SnSi3 (space group P-3m1), (10-10) surface, 14.0 Å film, hydrogen-capped by PBE -> computed minimum direct energy gap 0.256 eV
CdZnS2 (space group P3m1), (11-20) facet, 5.9 Å thick film by RPBE (remark: doubtful: it includes the strain energy of another functional's geometry) -> surface energy γ 0.3 J m⁻²
Ba4Mg2In2Si3Ge (space group Fmm2), Ge_Mg^{×} (next to 1 Ge and 2 Si), supercell size: 24 atoms, reference: pure elements by MACE-MPA-0 (machine-learned potential) -> formation energy E_f -0.1 eV
tetragonal SrTiO3 (space group I4/mcm), (100) surface, 11.0 Å film by PBEsol -> electron affinity 3.8 eV; vs experiment: SrTiO3 (Pm-3m): electron affinity 3.9 eV
PdNiSi (space group P-62m), (10-10) facet, 21.3 Å thick film by PBE -> surface energy γ 1.7 J m⁻²
Hf3ZrN4 (space group R-3m), (11-20) surface, 6.4 Å film by PET-MAD-S 1.6 (machine-learned potential) -> surface energy γ 2.8 J m⁻²
PtZn2 (space group Fm-3m), neutral B interstitial, 24-atom cell, Zn-rich by PET-OMat-S (machine-learned potential) -> formation energy E_f 0.6 eV
Ag3O4 (space group P21/c), (0 1 0) facet, 9.3 Å thick film by PBE -> computed band-gap energy 0.0 eV
Na5Cl3Br2 (space group C2/m), (1 0 0) facet, 9.1 Å thick film by PBE+D3 -> electron affinity 2.0 eV
Al2NP (space group R3m), (11-20) facet, 6.9 Å thick film by PBEsol -> electron affinity 3.9 eV
InVC2 (space group R3m), (11-20) facet, 10.2 Å thick film by HSEsol -> computed band-gap energy 1.0 eV
vacancy-ordered double perovskite Rb2WCl6 (space group Fm-3m), W_i^{×}, supercell size: 36 atoms, reference: pure elements by PBEsol -> formation energy E_f 3.9 eV
TaW (space group Cmmm), (1 0 0) facet, 9.6 Å thick film by MACE-MPA-0 (machine-learned potential) -> surface energy γ 3.3 J m⁻²
cinnabar CdTe (space group P3121) by PBEsol -> a-axis lattice constant 4.523 Å, unit cell dimension c 10.26 Å
B2 HfCo, (1 1 0) facet, 11.2 Å thick film by PBE -> workfunction 3.9 eV
A15 Mo3Pt, V_Mo^{×}, 32-atom simulation cell, Pt-rich chemical potentials by PET-OMat-S (machine-learned potential) -> formation energy E_f 2.1 eV